Calculated properties

amorphous Ga-Zn-O with Ga:Zn = 5:1, O atom (bonded to 2 Ga and 1 Zn; 3.98 Å from the defect) at interstitial H (charge -1; as H on metal; nearest metals Zn at 1.7 Å, Ga at 1.7 Å, Zn at 2.5 Å, Ga at 2.9 Å and Ga at 3.1 Å)
functional: DFT-r2SCAN
remark: not checked against measurements; a learned potential made the glass; usually not the lowest form at this charge; without the cell's charged background, about 0.2 eV higher per unit of positive charge; with the core hole its sign may differ
initial-state ΔBE(O 1s) vs. the O mean in the defect-free film: 0.08 eV
O 1s binding energy shift in the initial-state approximation, relative to the same atom without the defect: 0.04 eV

α-cristobalite SiO2(101) with 4.9 single silanols per nm², band of the O-H stretch of OH bonded to Si (2 modes per cell) at the reacting site before the step O-SiMe3* + [AlMe2(OiPr)]2 → O-Al2Me3(OiPr)2* + SiMe4 (earlier: SiMe3(NMe2) binds at O-H and loses NMe2 as HNMe2), 1.6 nm² cell
functional: DFT-PBEsol
average bond length for the stretching mode: 0.977 angstrom

Si–O bond cleavage in SiF3-OHf(OH)3 (hafnium silicate cluster model) by HF2⁻ in aqueous solution, 3 further explicit waters, etchant at 1 mol/L, associative path
functional: r2SCAN-D4/SMD//B3LYP-D4
remark: this method missed its lab check; the change with temperature is unreliable; the metal has fewer neighbors than in many solids, so may react far more easily than its film; the metal may hold too few waters; forms with a further bridge, which can be much lower, were left out
log10 k (Eyring, per bond, k in s⁻¹, 80 °C, 1 M etchant): 5.1

formation of RuH2(C2H5)I(PF3)3 from RuH2(PF3)3 and CH3CH2I by gas-phase oxidative addition
functional: transition-state theory with Eckart tunneling on PBE0-D3(BJ)//ωB97X-D3(BJ)
remark: the same calculation in ωB97M-V missed its lab check on rates; may be far slower at low pressure; backside and radical paths weren't searched
log10 of the bimolecular rate constant in cm³/(molecule·s) at 100 °C (high-pressure limit): -25.6
log10 of the bimolecular rate constant in cm³/(molecule·s) at 200 °C (high-pressure limit): -23.6
log10 of the bimolecular rate constant in cm³/(molecule·s) at 300 °C (high-pressure limit): -22.3
log10 of the bimolecular rate constant in cm³/(molecule·s) at 400 °C (high-pressure limit): -21.4

amorphous Ga-Zn oxide (Ga:Zn = 2:1), O atom (bonded to 2 Ga and 1 Zn at 1.85 to 2.00 Å) (the higher in coupling of 2 such), defect-free, quenched sample 8
functional: HSE06 on r2SCAN geometries
remark: such values missed their lab check; a learned potential made the glass
¹⁷O C_Q: 6.12 MHz

the gas-phase protolysis SiHCl3 + CH3SH → SiHCl2SCH3 + HCl
functional: PW6B95-D3(BJ)//ωB97X-D3(BJ)
remark: the same calculation in ωB97M-V missed its lab check on activation energies
activation enthalpy ΔH‡ at 298 K for the singlet pathway from isolated reactants: 105.5 kJ/mol

amorphous In-Zn-O with In:Zn = 1:2, O atom (bonded to 1 In and 3 Zn; 3.56 Å from the defect) at interstitial H (charge -1; as a hydroxyl; nearest metals Zn at 2.5 Å, Zn at 2.7 Å, In at 2.8 Å, Zn at 2.8 Å and In at 3.1 Å)
functional: DFT-r2SCAN
remark: not checked against measurements; a learned potential made the glass; it may ionize in a larger cell; metals trap two of the electrons, and in HSE06 such forms are almost never as stable as charge +1; includes a lasting rearrangement of the glass; without the cell's charged background, about 0.2 eV higher per unit of positive charge; with the core hole its sign may differ
initial-state ΔBE(O 1s) vs. the O mean in the defect-free film: 0.03 eV
O 1s binding energy shift in the initial-state approximation, relative to the same atom without the defect: 0.08 eV

SF6 adsorbed on fluorinated bixbyite In2O3(111), with 3.4 bridging F per nm², coverage 0.56 per nm², intact
functional: r2SCAN+rVV10
min. nonbonded d(F···In), F in adsorbate, In in surface: 2.83 angstrom
largest Δd(S-F) on adsorption: 0.017 angstrom

BN (space group F-43m), recoiling B atom, bonded to 4 N, 184-atom cell at 0 K, kicked along [-1 1 0.2], 43° from pointing at a bonded neighbour, on a line that passes 0.3 Å from the B atom 2.5 Å ahead
functional: r2SCAN molecular dynamics
remark: not checked against measurements
stored energy of the relaxed damage for a recoil energy of 117 eV: 30.17 eV
stored energy of the relaxed damage for a recoil energy of 128 eV: 36.53 eV

reaction Rh(EtCp)(chd)* → Rh(chd)* + (EtCp)* on Rh(111) precovered with 7.6 CO per nm², 1.57 nm² cell, chd: 1,3-cyclohexadiene
functional: rev-vdW-DF2
remark: this method missed its lab check on clean surfaces' barriers; a lower path may have been missed; any barrier to entering the layer is left out; DFT didn't follow the whole path
transition-state energy referenced to the vapour-phase reactant: -1.68 eV

SiF4* → SiF3* + F* on a RuSi(110) slab (CsCl type, Ru/Si-terminated) with a preadsorbed F coverage of 12.3 nm⁻², 0.97 nm² cell
functional: harmonic transition-state theory on optB88-vdW//rev-vdW-DF2
remark: the same calculation in rev-vdW-DF2 missed its lab check on clean surfaces' barriers; the layer has a lower arrangement that the search missed; the surface itself rearranges; counts from the reactant's rearranged layer; may include a further rebuilding of the surface
log10 of the reactive sticking probability at 300 °C, assuming no blocking by the layer: -19.1

gas-phase protolysis Ni(EtCp)2 + CH3OH → Ni(CH3O)(EtCp) + EtCpH, EtCpH: 1-ethylcyclopentadiene
functional: PBE0-D3(BJ)//ωB97X-D3(BJ)
remark: the same calculation in ωB97M-V missed its lab check on transition metals' reaction enthalpies
molar reaction enthalpy ΔrH at T = 298 K: 93.3 kJ/mol

m-hafnium(IV) oxide, calcium-for-hafnium substitution next to a niobium-for-hafnium substitution, in its lowest form at each charge
functional: DFT-HSE06
remark: the pair may not be bound; the supercell may bias an open shell's anisotropy; not checked against measurements
lowest eigenvalue of the elastic dipole tensor in charge state -3, with the Fermi level at the VBM (positive for lattice expansion): 7.7 eV
elastic dipole tensor, middle principal component, q = -3, EF at VBM, positive if the defect expands the lattice: 12.1 eV
P_max(q = -3, EF = E_VBM), largest eigenvalue of the elastic dipole tensor (positive = expansion): 23.6 eV

hydrogenated amorphous silicon carbide (SiC:H) with 42% H (modelled as Si40C44H60), reaction Si-CH3 + HBr → Si-Br + CH4 of one molecule with one Si-CH3 bond, lowest found in a search over such bonds
functional: r2SCAN+rVV10
remark: this method missed its lab check on reaction energies; the glass is a bond-switching model
reaction energy (relative to the gas-phase molecule and pristine glass, by-product in the gas phase, negative if exothermic): -1.34 eV

clean GaSb(110), neutral O atom on Sb's site, 1.58 nm² cell
functional: r2SCAN+rVV10
remark: this method missed its lab check; includes a rearrangement of the surface; the dopant has lost some of that site's bonds
ΔE_seg(L6→L1, the top layer), negative for favourable segregation: -1.21 eV
E_seg (layer 6 → layer 2), negative if favorable: -0.67 eV
6th-to-3rd-layer segregation energy, negative when segregation is favoured: -0.02 eV
layer-6-to-layer-4 segregation energy, negative values favour segregation: -0.11 eV

amorphous In-Zn-O with In:Zn = 2:1, Zn atom (bonded to 4 O; 3.96 Å from the defect) at an O vacancy holding one H (charge -1; as H on metal; the missing O was bonded to 2 In and 1 Zn; nearest metals In at 1.4 Å, In at 2.0 Å, Zn at 3.1 Å, Zn at 3.2 Å and In at 3.7 Å)
functional: DFT-r2SCAN
remark: not checked against measurements; a learned potential made the glass; metals trap two of the electrons, and in HSE06 such forms are almost never as stable as charge +1; includes a lasting rearrangement of the glass; without the cell's charged background, about 0.2 eV higher per unit of positive charge; with the core hole its sign may differ
initial-state ΔBE(Zn 1s) vs. the Zn mean in the defect-free film: 0.22 eV
Zn 1s binding energy shift in the initial-state approximation, relative to the same atom without the defect: 0.14 eV

zircon-type hafnium(IV) silicate, fluorine-for-oxygen substitution next to a phosphorus-for-silicon substitution, charge +1, spin 1/2, about Cs symmetry, nucleus: O with 1 P at 1.54 Å and 2 Hf at 2.26 Å, 1.54 Å from the atom with the most spin
functional: DFT-HSE06
remark: this charge is never the stable one
oxygen-17 hyperfine interaction tensor eigenvalue closest to zero: -40.3 MHz
principal component of A(¹⁷O) with the second-largest magnitude: -42.1 MHz
¹⁷O principal hyperfine coupling constant (largest in magnitude): -87.1 MHz
core correction A1c to the ¹⁷O Fermi-contact hyperfine coupling: 10.8 MHz

short-circuited IrAl/PbZr0.5Ti0.5O3/IrAl (001) heterostructure with Ir-terminated IrAl and with PbZr0.5Ti0.5O3 in the tetragonal P4mm phase, 16 cation planes thick, ending in (Zr,Ti)O2 below and PbO above, ordered alloy, CsCl-type IrAl strained to fit the film, abrupt single-domain model, polarized away from the top interface
functional: RPBE on r2SCAN+rVV10 geometries
remark: the same calculation in HSE06 missed its lab check; the electrode is strained by up to 5.7%; carriers spilled into the film in r2SCAN+rVV10, so barriers and fields reflect a pinned band edge, not the interface
electron barrier Φe at the interface with negative bound polarization charge: 1.17 eV
electron Schottky barrier height with polarization pointing toward the interface: -0.24 eV
EF − EV at the interface that the polarisation points away from: 1.34 eV
depth of the valence-band maximum below the electrode Fermi level (P toward the interface): 2.75 eV

an N vacancy with added F near the interface of Si3N4 on the polar faces of GaN, 1.2 Å into the amorphous Si3N4 from interface 1, the Ga face, (0001), of GaN against Si3N4
functional: HISS
remark: one site in one model; a metastable level in HSE06; the same calculation in HSE06 missed its lab check
Et − Ev (+2/+1), GaN: 2.92 eV
Et − Ev (+1/0), GaN: 2.59 eV

gas-phase insertion MoH2(EtCp)2 + SiF2 → MoH(SiHF2)(EtCp)2
functional: ωB97M-V//ωB97X-D3(BJ)
Eckart transmission coefficient for the highest-energy transition state at 100 °C: 1.2
Eckart transmission coefficient for the highest-energy transition state at 200 °C: 1.1
Eckart transmission coefficient for the highest-energy transition state at 300 °C: 1.1
Eckart transmission coefficient for the highest-energy transition state at 400 °C: 1

the gas-phase ligand exchange Ti(CH3)2Cp2 + AlCl3 → Ti(CH3)2CpCl + AlCpCl2
functional: PW6B95-D3(BJ)//ωB97X-D3(BJ)
remark: not checked against measurements; a lower saddle may exist
TS enthalpy at 298 K relative to separated reactants (singlet pathway, step 2 of 2): 13.4 kJ/mol

amorphous SiO2 (OH/Si = 1/6, modeled as Si36O75H6), reaction Si-O + H2S → Si-SH + H-O of one molecule with one Si-O bond, mean over 3 typical bonds
functional: r2SCAN+rVV10
remark: barely checked against measurements; the glass is a bond-switching model; probably about 0.2 eV too low, to judge by coupled cluster on molecules; at some sites the attacked bond doesn't fully break
reaction barrier measured from the free molecule and the empty glass: 2.21 eV
Ea (from the molecule's lowest state next to the bond): 2.36 eV

zincblende Si0.5Ge0.5, cobalt-for-silicon substitution, an ordered alloy, charge -1, spin 1, about Cs symmetry, nucleus: Co with 4 Ge at 2.36 to 2.41 Å, part of the defect and with the most spin
functional: DD-PBE0 on HSE06 geometries
remark: transition-metal guests' couplings missed their lab check; the orbital term is left out, and may be large
isotropic hyperfine coupling constant of ⁵⁹Co: -54.5 MHz
⁵⁹Co anisotropic HFCC T (A∥ = a_iso + 2T): -30.9 MHz

titanium monosilicide (TiSi) (space group #62), bismuth-for-titanium substitution
functional: DFT-r2SCAN
Bader charge on Bi: 0.22 e
Bi magnetic moment: 0 μ_B
Ω_rel: 17.3 Å3
d_min(Bi-Si): 2.61 angstrom
d_min(Bi-Ti): 3.05 angstrom